Calculated properties

CdHgSTe in P3m1; revPBE (remark: without LO-TO splitting); top zone-centre optical mode 229 1/cm
BaOSrTe in P4/mmm, tetragonal; PBE (remark: doubtful); hole effective mass (harmonic mean over directions) 1.008 m0
Sb in P63/mmc; PBE (remark: doubtful); mean density of states in a window of roughly ±0.4 eV centred on E_F 0.481 states/eV per atom; relative total energy (Pm-3m phase taken as zero) 93.07 meV atom⁻¹
Cs2LiGaH4F2 in C2/m, +2% uniaxial strain along [001], other dimensions held; LDA; average electron effective mass 0.55 m0
InN2Y in P2_1/m, monoclinic, +1.5% biaxial strain parallel to (010); r2SCAN; lattice parameter a 6.808 Å; unit cell dimension b 4.775 Å; lattice constant c 7.668 Å; density ρ 6.879 g/cm³; avg. NN distance r_NN 2.365 Å; minimum distance from N to its nearest neighbors 2.332 Å
Se5TaV in I4mm, tetragonal; revPBE; mean density of states in a window of roughly ±0.2 eV centred on E_F 0.554 states/eV per atom; spin polarization near the Fermi level 38.86 %; largest on-site spin moment 0.909 μ_B
CsI2NaO8 in R-3m, rhombohedral; SevenNet-l3i5+D3(BJ) (machine-learned potential); G_VRH 6.79 GPa; isotropic Young's modulus in the Voigt–Reuss–Hill (VRH) scheme 17.72 GPa; single-crystal elastic constant C11 28.48 GPa; single-crystal elastic constant C12 8.52 GPa; single-crystal elastic constant C13 5.03 GPa; single-crystal elastic constant C33 42.90 GPa
C2GePb3 in P3m1, trigonal, at 2 GPa; PBEsol; lattice parameter a 3.654 Å; lattice constant c 22.02 Å; density ρ 9.368 g/cm³; avg. NN distance r_NN 2.408 Å; minimum distance from Pb to its nearest neighbors 2.251 Å; maximum distance from Pb to its first-shell neighbors 3.011 Å
Ag4NiPdSn2 in P-4m2, tetragonal, [001]–[110] shear strain: +4.5%; SCAN (remark: doubtful: it includes the strain energy of another functional's geometry); strain energy 6.006 meV atom⁻¹
O6SbSn2Tl in Amm2, orthorhombic; PBEsol (remark: doubtful); hole effective mass (harmonic mean over directions) 0.875 m0
O6PbSrZr2 in Pmm2, orthorhombic; PBE (remark: without LO-TO splitting); top zone-centre optical mode 710 1/cm
wurtzite GaP in P63mc, +4.5% biaxial strain in the (11-20) plane; PET-MAD-S 1.6 (machine-learned potential); lowest zone-centre optic mode frequency (negative when imaginary) 88.42 1/cm
rutile O2Pt in P4_2/mnm, tetragonal; MACE-MPA-0 (machine-learned potential); volume per atom 11 Å³ per atom
ordered Hf0.2Zr0.8O2 in I4/m, tetragonal; PBEsol; lattice parameter a 7.997 Å; lattice constant c 5.058 Å; density ρ 7.222 g/cm³; avg. NN distance r_NN 2.183 Å
CuI-V, [110] axis strained uniaxially by -1%; LDA; strain energy 0.152 meV atom⁻¹; longitudinal stress in uniaxial tension (+) or compression (−) -0.027 GPa
NaAgNb2O6 in R3; r2SCAN; ΔH_f -2.5 eV per atom
Hf2NbO8Zr in P-4m2, tetragonal, [110] axis strained uniaxially by -0.75%; r2SCAN; volume per atom 11 Å³ per atom
InAl2As3 in P3m1; HSE06; calculated smallest direct gap 1.597 eV
NaBiZr2O6 in R3, +2% biaxial strain in the (10-10) plane; HSE06@PBE; calculated band gap 4.7 eV
CrFePtPd in Pmm2, +1.12% shear strain between [001] and [010]; r2SCAN; mean density of states in a window of roughly ±0.4 eV centred on E_F 0.726 states/eV per atom; largest on-site spin moment 3.212 μ_B
body-centered cubic Ti; WC; mean density of states in a window of roughly ±0.2 eV centred on E_F 2.310 states/eV per atom; average Fermi velocity 2.964 10⁵ m/s
NaPt4Sb2 in R-3m, rhombohedral; r2SCAN; density ρ 12.43 g/cm³; avg. NN distance r_NN 2.703 Å; lattice parameter a 4.466 Å; lattice constant c 24.29 Å; mean radius of the first coordination shell around the platinum site 2.940 Å
LiBiO3 in R-3c; PBEsol; lowest zone-centre optic mode frequency (negative when imaginary) -172.2 1/cm
Cd3SSe5Zn3 in P3m1, trigonal; MACE-MPA-0+D3(BJ) (machine-learned potential); lowest zone-centre optic mode frequency (negative when imaginary) 19.99 1/cm